Computed values

At the r²SCAN+U level, epsilon-iron oxyhydroxide in Pmn2_1 shows an E(lowest non-altermagnetic order) − E(lowest altermagnetic order) of 39.0 meV per magnetic atom, an average AM spin splitting of 0.085 eV and a maximum altermagnetic spin splitting of 0.42 eV.